{"formula": "amorphous InZnO_x (In/Zn = 1/2)", "case": "Zn atom (bonded to 4 O at 1.95 to 2.05 Å), pristine, quenched model 1", "xc": "r2SCAN", "remark": "such values missed their lab check; a learned potential made the glass", "⁶⁷Zn quadrupole coupling constant (C_Q) [MHz]": 19.3, "ηQ": 0.86}
{"formula": "•C≡Si3 defect near the SiO2/4H-SiC(11-20) interface", "case": "distance 0.9 Å from interface 1 into 4H-SiC", "xc": "TASK", "remark": "one site in one model; one charge is only metastable; the same calculation in HSE06 failed its lab check", "(+1/0) charge transition level above the VBM of 4H-SiC [eV]": -0.39}
{"formula": "the aqueous cleavage of the Si-O bond of Si(OH)2F-OSiH3 (a cluster model of SiO2) by water (helped by H3PO4)", "case": "3 further explicit waters, etchant at 1 mol/L, associative path", "xc": "ωB97M-V/SMD//B3LYP-D4", "remark": "this method missed its lab check", "free energy of activation ΔG_act (25 °C, max. rise from reactants or any prior minimum) [kJ mol⁻¹]": 55.8, "log10(k_Eyring/s⁻¹) per bond at 25 °C with 1 mol/L etchant": 3.0, "log10 of the bimolecular Eyring rate constant per bond (L mol⁻¹ s⁻¹, 25 °C, dilute limit)": 3.0}
{"formula": "H-terminated Si(111) with one H per top-layer Si atom", "case": "etch step (*Si)SiCl3 → *SiCl + SiCl2(g) (SiCl2 leaving; once the site has reacted with 2 HCl), cell area 1.15 nm²", "xc": "HSE06-D3(BJ)//r2SCAN+rVV10 with a ωB97M-V cluster correction", "remark": "not checked against measurements", "surface reaction energy before product desorption [eV]": 1.26}
{"formula": "aqueous cleavage of the Si-C bond of Si(OH)3-CH2NH2 (a cluster model of a low-k film, as made or after a plasma) by HF", "case": "associative pathway, 3 additional explicit waters, etchant concentration 1 mol/L", "xc": "LC-ωPBE-D3(BJ)/SMD//B3LYP-D4", "remark": "this method missed its lab check; the change with temperature is unreliable", "log10(k_Eyring/s⁻¹) per bond at 80 °C with 1 mol/L etchant": -5.8}
{"formula": "cyclo[CH(Si)CHCHCHCH] adsorbed on Ni/Si-terminated NiSi(010) (axes b < a < c)", "xc": "rev-vdW-DF2", "net Bader charge of the adsorbate [e]": -0.91, "change in work function due to adsorption of one adsorbate per 1.16 nm² [eV]": -0.75, "highest harmonic wavenumber of the adsorbate [cm^-1]": 3092}
{"formula": "Al2O3 on the In-terminated InP(001) surface", "case": "model's 2 In atoms bonded to two P, one H and one O in the InP in a stack", "xc": "PBEsol on HSE06 geometries", "remark": "atoms' shifts narrowly missed their lab check; one small model of the interface", "mean initial-state ΔBE(In 3d) relative to the InP interior average [eV]": -0.49, "minimum initial-state In 3d core-level shift relative to the mean line inside the InP [eV]": -0.66, "highest initial-state In 3d binding-energy shift ΔEB, measured from the mean peak position inside the InP [eV]": -0.33}
{"formula": "gas-phase reaction GeMe3(nBu) → GeHMe3 + C4H8", "case": "C4H8: 1-butene", "xc": "transition-state theory on CCSD(T)//PBE0-D3(BJ)", "remark": "not checked against measurements", "log10[k∞(200 °C)/s⁻¹]": -29.0, "log10[k∞(300 °C)/s⁻¹]": -21.5, "log10[k∞(400 °C)/s⁻¹]": -16.3}
{"formula": "a-InGaZnO4 (low density, 5.53 g/cc)", "case": "O atom (bonded to 2 In and 2 Zn; 3.40 Å from the defect) at interstitial H (charge +1; as a hydroxyl; nearest metals Zn at 2.4 Å, Ga at 2.5 Å, Ga at 2.5 Å, In at 2.6 Å and In at 3.0 Å)", "xc": "LAK on r2SCAN geometries", "remark": "such values missed their lab check; a learned potential made the glass", "NQCC C_Q for ¹⁷O [MHz]": -1.41}
{"formula": "the reaction SiH2I* → SiHI* + H* on Cu(111)", "xc": "harmonic transition-state theory on RPBE//rev-vdW-DF2", "200 °C forward rate constant, log10(k/s⁻¹)": 7.3, "300 °C forward rate constant, log10(k/s⁻¹)": 8.1, "400 °C forward rate constant, log10(k/s⁻¹)": 8.7, "300 °C reverse rate constant per site at unit coverages, log10(k/s⁻¹)": 10.1}
{"formula": "the aqueous cleavage of the Si-N bond of Si(CH3)(NH2)2-NHSiH3 (a cluster model of SiCN) by F⁻", "case": "3 further explicit waters, etchant at 1 mol/L, associative path", "xc": "r2SCAN-D4/SMD//B3LYP-D4", "remark": "this method missed its lab check; ωB97M-V's Si-N barriers are far below those from measured etch rates", "free energy of activation ΔG_act (25 °C, max. rise from reactants or any prior minimum) [kJ mol⁻¹]": 73.4, "log10(k_Eyring/s⁻¹) per bond at 25 °C with 1 mol/L etchant": -0.1}
{"formula": "amorphous In-Ga oxide (In:Ga = 1:2)", "case": "Ga atom (bonded to 4 O; 3.31 Å from the defect) at an O vacancy (charge 0; the missing O was bonded to 4 Ga; nearest metals Ga at 1.8 Å, Ga at 2.1 Å, Ga at 2.3 Å, Ga at 2.3 Å and Ga at 3.2 Å)", "xc": "HSE06 on r2SCAN geometries", "remark": "such values missed their lab check; a learned potential made the glass", "⁷¹Ga quadrupolar coupling constant C_Q [MHz]": -7.9}
{"formula": "bond-breaking attack by aqueous HF, with H3O⁺ present, on the Sn–O bond of the Sn-silicate model cluster Sn(OH)3–OSi(OH)3", "case": "explicit solvation by 3 extra waters, 1 molar etchant in preassociated form, bond from metal to entering group formed first", "xc": "ωB97M-V/SMD//B3LYP-D4", "remark": "this method missed its lab check; includes the metal's uptake of water; the metal may hold too few waters; forms with a further bridge, which can be much lower, were left out", "Gibbs free energy of association of the separated reactants into the reactant complex at 25 °C [kJ mol⁻¹]": -63.2, "Gibbs free energy of the first transition state (Sn-F bond formation) relative to the separated reactants at 25 °C [kJ mol⁻¹]": -23.8, "free-energy difference at 25 °C (first intermediate, with the bond intact and a non-water entering group attached to the metal, minus separated reactants) [kJ mol⁻¹]": -96.5, "free energy of intermediate 2, with the bond unbroken and a new non-aqua ligand on the metal centre, relative to the isolated reactants at 25 °C [kJ mol⁻¹]": -64.3, "ΔG‡ for Sn-O bond cleavage via TS3 measured from the separated reactants at 25 °C [kJ mol⁻¹]": -25.3, "ΔG(separated reactants → product complex) at 25 °C [kJ mol⁻¹]": -70.2}
{"formula": "gas-phase dissociative electron attachment e⁻ + GeH2Me2 → GeH2Me + CH3⁻", "xc": "PBE0-D3(BJ)//ωB97X-D3(BJ)", "remark": "not checked against measurements", "0 K thermochemical threshold energy [eV]": 3.35}
{"formula": "P substituting for Ru at the coincidence interface of RuAl(110) with Ta-terminated WC-type TaN(0001)", "case": "substituting for Ru 1.1 Å from the interface plane, one solute atom per 1.51 nm², matched at 6:10 surface cells, rotated by 24.7°, TaN strained by 1.6% and -0.5%", "xc": "r2SCAN", "remark": "not checked against measurements; an idealized interface, with no sites tried inside the TaN; a lower, rearranged form isn't counted", "segregation energy relative to a substitutional site in bulk RuAl (negative = favorable segregation) [eV]": -0.69}
{"formula": "tungsten mononitride (WN)", "sg": "Pm-3m", "case": "F bound to the N vacancy", "xc": "r2SCAN", "remark": "not checked against measurements; the lowest interstitial has a host atom off its site, which may take a high barrier to reach; in the undisturbed crystal it would dissolve less, bind to vacancies much more strongly and perhaps move faster", "log₁₀(N_vac/N_host) for a trapped F fraction of 0.5 at T = 100 °C": -43.9, "log₁₀(N_vac/N_host) for a trapped F fraction of 0.5 at T = 400 °C": -24.2, "log₁₀(N_vac/N_host) for a trapped F fraction of 0.5 at T = 800 °C": -15.0}
{"formula": "one N atom replacing one O atom in amorphous In-Ga oxide (In:Ga atomic ratio 1:1)", "xc": "HSE06", "remark": "a learned potential made the glass; not checked against measurements, and a related check on crystals missed; a single hole may be bound too weakly", "standard deviation over sites of the effective correlation energy U [eV]": 0.61}
{"formula": "ZrO2:Mg (6.25 cat%) in the monoclinic P21/c phase with compensating V_O on 3.12% of sites", "case": "epitaxially strained to the (001) plane of the polar phase at +2% biaxial strain, in its own lowest-energy orientation, single Zr30Mg2O62 SQS", "xc": "r2SCAN", "remark": "not checked against measurements", "smallest of the three pseudocubic lattice parameters [Å]": 5.154, "middle pseudocubic lattice parameter [Å]": 5.179, "maximum pseudocubic lattice parameter [Å]": 5.362}
{"formula": "periodic (110) heterostructure of alternating SrTiO3 and BaTiO3 perovskite layers", "case": "1 and 3 cation planes in turn, stress-free, space group Pm, pseudocubic axes a ≤ b", "xc": "PBEsol", "remark": "not checked against measurements; the cell is polar, so this may be a frozen ferroelectric's response; omits the quantum motion that keeps real SrTiO3 non-polar", "ionic polarization calculated from formal charges [μC/cm2]": 21.2}
{"formula": "CH3* dissociation to CH2* + H* over the Ru/Si-terminated CsCl-type RuSi(110) slab", "xc": "rev-vdW-DF2", "remark": "not checked against measurements", "energy change of the surface reaction, each species adsorbed on its own [eV]": 0.42}
{"formula": "gaseous Ni(NH2)2", "case": "name: diamidonickel", "xc": "ωB97M-V without VV10//ωB97X-D3(BJ)", "remark": "not checked against measurements", "mean static electronic polarizability volume α′ [Å3]": 7.80}
{"formula": "dissociation of adsorbed SiC into C* and Si* on Rh(111)", "xc": "rev-vdW-DF2", "remark": "not checked against measurements", "energy change of the surface reaction, each species adsorbed on its own [eV]": -0.47}
{"formula": "gas-phase electron–W(O)H collision process yielding the WO⁺ fragment ion, a neutral H atom and 2 free electrons", "xc": "PBE0-D3(BJ)//ωB97X-D3(BJ)", "remark": "not checked against measurements", "0 K thermochemical threshold energy [eV]": 10.60}
{"formula": "wurtzite GaN", "sg": "P63mc", "case": "S on N's site, charge +1, no free-carrier scattering, averaged over directions", "xc": "HSE06 (partly with r2SCAN force constants) + T-matrix and Boltzmann transport", "remark": "the same calculation in r2SCAN missed its lab check on dopants that give free carriers; the defect's scattering is probably a little low", "defect density required to reduce the lattice thermal conductivity by 10% at 300 K [cm^-3]": 1.7e+19, "defect density required to reduce the lattice thermal conductivity by 50% at 300 K [cm^-3]": 3e+20}